alpha-quartz SiO2, Au_i / DD-RSH-CAM (remark: further charges may be stable) / ε(3+/2+) − E_v 0.29 eV / E_c − ε(3+/2+) 10.65 eV / ε(2+/+) − E_v 2.49 eV / E_c − ε(2+/+) 8.46 eV / ε(+/−) − E_v 7.40 eV / E_c − ε(+/−) 3.54 eV
Pd2Ge0.238As0.762 [No. 189], random-alloy phase / r2SCAN / mean nearest-neighbor Pd–Ge bond distance 2.60 Å / mean nearest-neighbor Pd–As bond distance 2.63 Å